Simulation summary

Within r2SCAN+rVV10, the etch reaction NiF2(s) + H(Me2amd)(g) → NiF(Me2amd)(g) + HF(g) (Me2amd = N,N'-dimethylacetamidinate) of bulk NiF2 [P42/mnm] is found to have an overall reaction energy, normalized per atom removed of 3.09 eV.

Within r2SCAN+rVV10//rev-vdW-DF2, the reaction Ru(dmbd)(CO)3* → Ru(dmbd)(CO)2* + CO* on Al-terminated RuAl(100) precovered with 4.3 C2H5 per nm² (1.61 nm² cell, dmbd: 2,3-dimethylbutadiene) (remark: the same calculation in rev-vdW-DF2 missed its lab check on clean surfaces' barriers; the saddle has no imaginary mode on a rigid slab; it binds differently on the clean surface) is found to have a ΔE$_{TS}$ relative to the clean surface (gas-phase reference for both) of 0.95 eV.

Within rev-vdW-DF2//r2SCAN+rVV10, the etch step *OH + *OH → *O + H2O(g) (H2O forming from OH and a neighbouring OH; once the site has reacted with 2 HF) on bare RuO2(110) (1.18 nm² cell) (remark: not checked against measurements; its electronic state is in doubt; other bonds change too; r2SCAN+rVV10's magnetism here may be an artefact; the initial surface may have a lower form) is found to have a ΔE$_{r}$ for forming the separated products of 2.80 eV, an energy change of the step to separated products, at the best site found of 1.82 eV and a surface reaction energy before product desorption of 0.72 eV.

Within DFT (r2SCAN), Ge migration by the vacancy mechanism in NbC [Fm-3m] (on C's site, paired with a vacancy of C) is found to have a QTAIM (Bader) net atomic charge of Ge at the saddle point of -0.70 e, a local magnetic moment on Ge in the transition state of 0 μ_B, a defect relaxation volume in the saddle-point configuration of 16.3 Å^3, a d$_{min}$(Ge-Nb) at the TS of 2.23 angstrom and a d$_{min}$(Ge-C) at the TS of 2.59 angstrom.

Within LAK on r2SCAN geometries, an O atom (bonded to 1 In and 2 Ga; to 2 In and 2 Ga without the defect; 2.80 Å from the defect) at an O vacancy with one H 2.9 Å away (charge -1; as H on metal; the missing O was bonded to 2 In and 2 Ga; the metals nearest to the vacant site are Zn at 0.9 Å, In at 2.2 Å, In at 2.4 Å, Ga at 2.6 Å and Zn at 3.4 Å) in amorphous In-Ga-Zn oxide (In:Ga:Zn = 2:3:1) (remark: such values missed their lab check; a learned potential made the glass; metals trap two of the electrons, and in HSE06 such forms are almost never as stable as charge +1) is found to have a nuclear quadrupole coupling constant C_Q of ¹⁷O of -4.18 MHz.

oxygen-vacancy–nitrogen complex near the interface of an amorphous Hf$_{0.5}$Zr$_{0.5}$O$_{2}$ film on amorphous SiO$_{2}$ (a-Hf$_{0.5}$Zr$_{0.5}$O$_{2}$ side of interface 1, d = 1.2 Å) was studied in hybrid DFT (HSE06) (remark: one site in one model; the passivant doesn't stay bonded at the defect), where its net magnetic moment (spin only) in charge state +5 equals 0.00 μ_B, its nearest-neighbor distance of the N atom, to O, charge state +5 equals 1.198 angstrom and its IAO charge of the N atom, charge state +5 equals 0.36 e.

a bilayer of GaSe-type Ga2SeTe (Se-Ga-Ga-Te from the bottom) on GaSe-type Ga2SeTe (Te-Ga-Ga-Se from the bottom) with its upper layer shifted 1/6 of the cell's long diagonal from AbbA AbbA stacking (sites lettered from the bottom, anions in capitals, AbbA BccB is at 1/3) was studied in r2SCAN+rVV10 (remark: not checked against measurements), where its stacking energy relative to AbbA BccB equals 51.76 meV per unit cell, its d$_{int}$ (distance between the layers' facing atomic planes) equals 3.665 angstrom and its potential step ΔV (upper minus lower vacuum) equals -1.3 mV.

Within collision-limit rate theory on CCSD(T)//ωB97X-D3(BJ), the protolytic elimination of HF from In(OH)$_{2}$F + H$_{2}$O to form In(OH)$_{3}$ in the gas phase (remark: the same calculation in ωB97M-V missed its lab check on rates; no saddle was found, and the real rate may be far lower) is found to have a base-10 logarithm of an upper limit to the limiting high-pressure rate constant k$_{∞}$ in cm³ molecule⁻¹ s⁻¹ at 100 °C of -13.4, a base-10 logarithm of an upper limit to the limiting high-pressure rate constant k$_{∞}$ in cm³ molecule⁻¹ s⁻¹ at 200 °C of -12.5, a base-10 logarithm of an upper limit to the limiting high-pressure rate constant k$_{∞}$ in cm³ molecule⁻¹ s⁻¹ at 300 °C of -12.0 and a base-10 logarithm of an upper limit to the limiting high-pressure rate constant k$_{∞}$ in cm³ molecule⁻¹ s⁻¹ at 400 °C of -11.6.

An In atom (bonded to 5 O; 2.82 Å from the defect) at an O vacancy (charge +2; the missing O was bonded to 1 In and 2 Ga; nearest metals Ga at 2.1 Å, Ga at 2.2 Å, In at 2.8 Å, In at 3.4 Å and In at 3.5 Å) in amorphous 3:1:1 indium-gallium-zinc oxide was studied in DFT (r2SCAN) (remark: such values missed their lab check, which had only other elements; a learned potential made the glass), where its quadrupole coupling constant C_Q of ¹¹⁵In equals 288 MHz and its asymmetry parameter of the nuclear quadrupole interaction equals 0.55.

Within DFT (PBEsol), the band of the Si-O stretch of O bonded to Hf and Si (mixed with the Hf-O stretch of O bonded to Hf and Si; one mode per cell) at the reacting site after the step O-HfI3* + H2S → O-HfI2(SH)* + HI (earlier: HfI4 binds at O-H and loses I as HI) on hydroxylated α-cristobalite SiO$_{2}$(101) (single silanols, 4.9 OH/nm²) (1.6 nm² supercell) (remark: such values missed their lab check in r2SCAN+rVV10; the product may have lower forms) is found to have an ω$_{harm}$ of 1007 cm⁻¹.

The etch step *YF3 + *O + HF(g) + HF(g) → *YF3-F + *O-H + HF(g) (HF splitting its H-F bond over YF3 and O, with a second HF as the proton's relay) on bixbyite Y$_{2}$O$_{3}$(111) fluorinated to 9.3 F nm⁻² (1.94 nm² supercell) was studied in RPBE//r2SCAN+rVV10 (remark: not checked against measurements; a better way to the gas may need less; the surface has many forms, and lower ones may exist), where its overall activation barrier including desorption (largest uphill energy difference from any state to a later one) equals 1.56 eV.

CH$_{3}$CH(CH$_{3}$)CH$_{3}$* → CH$_{3}$C(CH$_{3}$)CH$_{3}$* + H* on the Al-terminated NiAl(100) surface was studied in rev-vdW-DF2 (remark: this method missed its lab check), where its E$_{TS}$ − E$_{IS}$, with the adsorbed reactant as initial state equals 1.21 eV and its apparent activation energy relative to the gas-phase reactant equals 0.84 eV.

Within LAK on r2SCAN geometries, an O atom (bonded to 1 In and 3 Zn; 3.55 Å from the defect) at interstitial H (charge -1; as a hydroxyl; nearest metals Zn at 2.4 Å, Zn at 2.4 Å, Zn at 2.5 Å, Zn at 2.6 Å and Zn at 2.6 Å) in amorphous ternary oxide containing indium and zinc in a mole ratio of 1 to 5 (remark: such values missed their lab check; a learned potential made the glass; it may ionize in a larger cell; metals trap two of the electrons, and in HSE06 such forms are almost never as stable as charge +1; includes a lasting rearrangement of the glass) is found to have a nuclear quadrupole coupling constant C_Q of ¹⁷O of 2.46 MHz.

the protolytic elimination of HCl from Ru(NH$_{2}$)Cl$_{3}$ + NH$_{3}$ to form Ru(NH$_{2}$)$_{2}$Cl$_{2}$ in the gas phase was studied in transition-state theory with Eckart tunneling on PW6B95-D3(BJ)//ωB97X-D3(BJ) (remark: the same calculation in ωB97M-V missed its lab check on rates; the pair may be trapped as a complex), where its log10 of the high-pressure-limit rate constant (cm³ molecule⁻¹ s⁻¹) at 100 °C equals -16.1, its log10 of the high-pressure-limit rate constant (cm³ molecule⁻¹ s⁻¹) at 200 °C equals -15.6, its log10 of the high-pressure-limit rate constant (cm³ molecule⁻¹ s⁻¹) at 300 °C equals -15.2 and its log10 of the high-pressure-limit rate constant (cm³ molecule⁻¹ s⁻¹) at 400 °C equals -14.9.

Within PBEsol on HSE06 geometries, the Si–Y complex (Si$_\text{Zr}$–Y$_\text{Zr}$) in monoclinic zirconium oxide (charge state 0, total spin 1/2, approximate point group C1) (remark: a lower, rearranged state exists) is found to have a total oxygen spin population of 1.02 electrons, a total silicon spin population of 0.00 electrons, a total yttrium spin population of 0.00 electrons and a total zirconium spin population of -0.02 electrons.

Within detailed balance with unit sticking on rev-vdW-DF2, AlF adsorbed on the Rh(100) surface (remark: this method missed its lab check on binding energies) is found to have a log10(k$_{des}$/s⁻¹) at 200 °C of -21.8, a log10(k$_{des}$/s⁻¹) at 300 °C of -15.2 and a log10(k$_{des}$/s⁻¹) at 400 °C of -10.7.

The reaction O(surface) + 2 HF(g) → 2 F(surface) + H2O(g) on (001) surface of monoclinic WO$_{3}$, bare at first, after ligand exchange of 2.8 O per nm² at a ratio of 2 F per O (surface unit cell of 1.08 nm²) was studied in RPBE//r2SCAN+rVV10 (remark: not checked against measurements), where its cumulative average reaction energy up to this coverage, starting from zero equals -0.17 eV and its mean ΔE$_{rxn}$ from 1.8 nm⁻² up to this coverage equals -0.31 eV.

Within DFT (r2SCAN), the antipolar Pbca phase of Hf$_{0.25}$Zr$_{0.75}$O$_{2}$ with Sr substituted on 6.25% of the cation sites and 3.12% of the O sites vacant for charge compensation (no applied stress, one SQS realization with cell contents Zr$_{23}$Hf$_{7}$Sr$_{2}$O$_{62}$) (remark: not checked against measurements) is found to have a minimum pseudocubic lattice parameter of 5.042 angstrom, a median of the three pseudocubic lattice parameters of 5.142 angstrom and a longest pseudocubic axis of 5.288 angstrom.

Within PBEsol on r2SCAN+rVV10 geometries, a shorted capacitor of polar (Pca21) Hf0.5Zr0.5O2 (001) between Si-ended CoSi2(001) electrodes (8 cation planes thick, ordered alloy, fluorite-type CoSi2 strained to fit the film, abrupt single-domain model, polarization counted from cubic fluorite, with 1/2 O removed for each outermost cation at its top interface, polarized away from the top interface) (remark: the same calculation in HSE06 missed its lab check; the electrode is strained by up to 5.1%) is found to have an n-type SBH (polarization away from the interface) of 1.50 eV, a Schottky barrier for electrons Φ$_{Bn}$ (P toward the contact) of 1.37 eV, a Φ$_{p}$ (P pointing away from the interface) of 2.53 eV and a p-type SBH (polarization into the interface) of 2.66 eV.

Within DFT (PBEsol), the band of the Ga-O stretch of O bonded to Ga and Si (one mode per cell) at the reacting site before the step O-SiH2(NEt2)* + H2O → O-SiH2(OH)* + HNEt2 (earlier: SiH2(NEt2)2 binds at O-H and loses NEt2 as HNEt2) on amorphous InGaZnO4 with 6.9 OH per nm² (1.2 nm² cell) (remark: one small patch, and a learned potential made the glass) is found to have a ⟨d⟩ of the stretching bonds of 1.809 angstrom.

Within rev-vdW-DF2, an ordered monolayer of the thiol C11H24S (R-SH → RS* + ½ H2, R = undecyl) on clean Al(111) single-crystal surface (3.63 molecules/nm², 1 per cell) (remark: not checked against measurements) is found to have a surface work function prior to functionalisation of 4.27 eV.

Within r2SCAN+rVV10//rev-vdW-DF2, CH$_{3}$CH$_{2}$CH$_{2}$C(ads) → CH$_{3}$CH$_{2}$CHC(ads) + H(ads) on HfSi(210) (Si termination, b < c < a setting) (remark: the same calculation in rev-vdW-DF2 missed its lab check) is found to have an E$_{TS}$ − E$_{IS}$, with the adsorbed reactant as initial state of 0.60 eV.

Within transition-state theory on r2SCAN+rVV10, one NO molecule in amorphous Si$_{36}$O$_{75}$H$_{6}$ cell representing SiO$_{2}$ with one OH per six silicon atoms (remark: not checked against measurements; the glass is a bond-switching model; the search can miss sites where the gas takes an electron or reacts; uncertain by an order of magnitude or more; a real film may be far more permeable; in some cells the top is approximate, as no saddle converged, or what the saddle joins is unconfirmed) is found to have a log10 P (P in mol m⁻¹ s⁻¹ Pa⁻¹, dilute gas, 25 °C, median of 5 cells) of -24.0, a log10 P (P in mol m⁻¹ s⁻¹ Pa⁻¹, dilute gas, 200 °C, median of 5 cells) of -20.8 and a log10 P (P in mol m⁻¹ s⁻¹ Pa⁻¹, dilute gas, 400 °C, median of 5 cells) of -19.0.

A Zn atom (bonded to 3 O and 1 H; to 4 O without the defect; 1.80 Å from the defect) at interstitial H (charge -1; as H on metal; nearest metals Ga at 1.6 Å, Zn at 1.8 Å, Ga at 2.8 Å, Ga at 2.9 Å and Ga at 3.0 Å) in amorphous 1:4:1 indium-gallium-zinc oxide was studied in DFT (r2SCAN) (remark: not checked against measurements; a learned potential made the glass; usually not the lowest form at this charge; without the cell's charged background, about 0.2 eV higher per unit of positive charge; with the core hole its sign may differ), where its initial-state chemical shift of the Zn 1s binding energy from its mean in the defect-free film equals -0.24 eV and its Zn 1s BE shift (initial state only, same atom, defective minus pristine) equals 0.14 eV.

Within rev-vdW-DF2, the SiH$_{2}$Cl adsorbate on the NiSi(111) slab with mixed Ni–Si termination and a pre-existing Cl adlayer of 6.9 atoms/nm² (1.16 nm² surface supercell) is found to have a shortest Si-Si bond length at the adsorbate/surface interface of 2.33 angstrom, a nearest-neighbour Si_ads–Ni_surf distance of 2.39 angstrom, a nearest-neighbour H_ads–Ni_surf distance of 1.61 angstrom, a r$_{max}$(Si–H), adsorbate-internal bonds of 1.61 angstrom and a length of the Si–Cl bond in the adsorbed state of 2.06 angstrom.

the aqueous oxidation of the Ge-Si bond of Ge(SiH3)3-SiH3 (a cluster model of SiGe) by H2O2 with F⁻ (3 further explicit waters, etchant at 1 mol/L, its parts already together, multistep oxidation) was studied in ωB97M-V/C-PCM//B3LYP-D4 (remark: this method missed its lab check; the change with temperature is unreliable; ωB97M-V's barriers for Ge and SiGe are far above those from measured etch rates), where its log10(k$_{Eyring}$/s⁻¹) per bond at 80 °C with 1 mol/L pre-associated etchant equals -0.9.

The Mg–O complex (Mg$_\text{Si}$–O$_\text{C}$) in 4H-carborundum [P6$_{3}$mc] (4H polytype, charge +1, spin 1/2, on the hexagonal site of C and the quasi-cubic site of Si, about C1 symmetry, nucleus: Si with 4 C at 1.85 to 1.89 Å, 1.85 Å from the atom with the most spin, the higher in isotropic coupling's size of 2 such) was studied in r2SCAN on HSE06 geometries (remark: the isotropic part lacks core polarization), where its A$_{iso}$(²⁹Si) equals 25.2 MHz and its anisotropic HF interaction constant b for ²⁹Si (defined by A∥ = a + 2b) equals -0.82 MHz.

Within r2SCAN ΔSCF on r2SCAN+rVV10 geometries, a surface Hf atom (bonded to 5 O, and to S of the adsorbate; 1.6 Å below the adsorbate-free surface's top heavy atom) beside adsorbed atomic S on ($\bar{1}$11)-oriented monoclinic HfO$_{2}$ after surface hydroxylation (2.3 × 10¹⁴ terminal and 2.3 × 10¹⁴ bridging OH groups/cm²) (θ = 0.76 nm⁻²) (remark: its lab check passed, but had no case like this; its calibration, in a metal, may not carry over; a bond of the surface opens; less sure for a transition metal in a compound) is found to have a Hf 4f7/2 binding energy (referenced to the vacuum level of the adsorbate-free surface, calibrated to one measured line) of 21.31 eV.

N-doped amorphous Ga-Zn-O (one N_O, Ga:Zn = 1:2) (O site with Ga–O = 1.77 Å and Zn–O = 1.90, 1.96 Å before defect formation) was studied in DD-PBE0 (remark: a learned potential made the glass; not checked against measurements, and a related check on crystals missed; one site in one model), where its (+1/-1) charge transition level below the CBM equals 1.35 eV and its (+1/-1) charge transition level above the VBM equals 2.63 eV.

The F–vacancy complex (F$_\text{O}$–V$_\text{O}$) in argutite (germanium oxide) (q = 0, S = 1/2, approximately C_2v symmetry) was studied in PBEsol on HSE06 geometries, where its total fluorine spin population equals 0.04 electrons, its total germanium spin population equals 0.54 electrons and its total oxygen spin population equals 0.43 electrons.

Within RPBE on r2SCAN+rVV10 geometries, one Nb atom on substrate-free monolayer 1H-WS$_{2}$ with a W-centred vacancy complex that includes all six S neighbours, three from each face (remark: not checked against measurements; the empty opening is metastable; leaving the opening costs more) is found to have an E$_{b}$ for penetration through the sheet, from the landing site of 0.36 eV.

(CH$_{3}$)$_{3}$CNH$_{2}$ on Ru(0001) with 4.9 preadsorbed C$_{2}$H$_{5}$ per nm² (1.02 nm² surface supercell) was studied in r2SCAN+rVV10//rev-vdW-DF2 (remark: the same calculation in rev-vdW-DF2 missed its lab check on clean surfaces; the layer rearranges into a higher form than its reference, and a lower one may exist; the layer has a lower arrangement that the search missed; the search may have missed a lower arrangement of the layer), where its adsorption energy (negative values indicate binding) equals -0.70 eV and its shift in adsorption energy vs. the clean surface (positive if weaker) equals 0.95 eV.